First-principles data

gas-phase conversion of Ru(NH2)Cl3 to Ru(NH2)2Cl2 via protonolysis by NH3 with release of HCl | transition-state theory with Eckart tunneling on CCSD(T)//ωB97X-D3(BJ) (remark: the same calculation in ωB97M-V missed its lab check on rates; the pair may be trapped as a complex; its basis overbinds saddles with such heavy atoms, so the barrier is probably too low) | log10 k_HPL at 100 °C (k in cm³/molecule/s): -15.0 | log10 k_HPL at 200 °C (k in cm³/molecule/s): -14.7 | log10 k_HPL at 300 °C (k in cm³/molecule/s): -14.5 | log10 k_HPL at 400 °C (k in cm³/molecule/s): -14.3
gas-phase conversion of Al(CH3)ClF to AlClF2 via protonolysis by HF with release of CH4 | transition-state theory with Eckart tunneling on ωB97M-V//ωB97X-D3(BJ) (remark: this method missed its lab check on rates; overstated, as the saddle lies below the reactants) | log10 k_HPL at 100 °C (k in cm³/molecule/s): -11.0 | log10 k_HPL at 200 °C (k in cm³/molecule/s): -11.5 | log10 k_HPL at 300 °C (k in cm³/molecule/s): -11.7 | log10 k_HPL at 400 °C (k in cm³/molecule/s): -11.9
bimolecular metathesis of gaseous SiH2(CH3)(N(CH3)2) and Al(CH3)3 to gaseous SiH(CH3)2(N(CH3)2) and AlH(CH3)2 | transition-state theory with Eckart tunneling on PW6B95-D3(BJ)//ωB97X-D3(BJ) (remark: not checked against measurements) | log10 k_HPL at 100 °C (k in cm³/molecule/s): -22.2 | log10 k_HPL at 200 °C (k in cm³/molecule/s): -20.9 | log10 k_HPL at 300 °C (k in cm³/molecule/s): -19.9 | log10 k_HPL at 400 °C (k in cm³/molecule/s): -19.2
gas-phase reaction of Ta((CH3)3CN)(N(CH3)2)3 with SiH2Cl2 giving Ta((CH3)3CN)(N(CH3)2)2(SiHCl2) and HN(CH3)2 | transition-state theory with Eckart tunneling on PW6B95-D3(BJ)//ωB97X-D3(BJ) (remark: not checked against measurements) | log10 k_HPL at 100 °C (k in cm³/molecule/s): -26.8 | log10 k_HPL at 200 °C (k in cm³/molecule/s): -24.4 | log10 k_HPL at 300 °C (k in cm³/molecule/s): -22.8 | log10 k_HPL at 400 °C (k in cm³/molecule/s): -21.6
gas-phase protolysis TiCp(OH)2Cl + H2O → TiCp(OH)3 + HCl | transition-state theory with Eckart tunneling on CCSD(T)//ωB97X-D3(BJ) (remark: the same calculation in ωB97M-V missed its lab check on rates; its basis overbinds saddles with such heavy atoms, so the barrier is probably too low) | log10 k_HPL at 100 °C (k in cm³/molecule/s): -19.0 | log10 k_HPL at 200 °C (k in cm³/molecule/s): -18.1 | log10 k_HPL at 300 °C (k in cm³/molecule/s): -17.5 | log10 k_HPL at 400 °C (k in cm³/molecule/s): -17.0
bimolecular metathesis of gaseous SiH(CH3)2(N(CH3)2) and BH3 to gaseous SiH2(CH3)(N(CH3)2) and BH2CH3 | transition-state theory with Eckart tunneling on PBE0-D3(BJ)//ωB97X-D3(BJ) (remark: not checked against measurements; the pair may be trapped as a complex) | log10 k_HPL at 100 °C (k in cm³/molecule/s): -17.6 | log10 k_HPL at 200 °C (k in cm³/molecule/s): -16.9 | log10 k_HPL at 300 °C (k in cm³/molecule/s): -16.4 | log10 k_HPL at 400 °C (k in cm³/molecule/s): -16.1
gas-phase addition MoO2(acac)2 + SiH2Cl2 → MoO(SiH2ClO)(acac)2Cl, acac: acetylacetonate | transition-state theory with Eckart tunneling on ωB97M-V//ωB97X-D3(BJ) (remark: not checked against measurements; part of the path wasn't followed, so the barrier may be higher; may be far slower at low pressure) | log10 k_HPL at 100 °C (k in cm³/molecule/s): -23.4 | log10 k_HPL at 200 °C (k in cm³/molecule/s): -21.9 | log10 k_HPL at 300 °C (k in cm³/molecule/s): -20.9 | log10 k_HPL at 400 °C (k in cm³/molecule/s): -20.2
gas-phase abstraction reaction Al(CH3CH(CH3)O)(CH3)2 + H → Al(CH3CH(CH2)O)(CH3)2 + H2 | transition-state theory with Eckart tunneling on PBE0-D3(BJ)//ωB97X-D3(BJ) | log10 k_HPL at 100 °C (k in cm³/molecule/s): -14.9 | log10 k_HPL at 200 °C (k in cm³/molecule/s): -14.2 | log10 k_HPL at 300 °C (k in cm³/molecule/s): -13.7 | log10 k_HPL at 400 °C (k in cm³/molecule/s): -13.3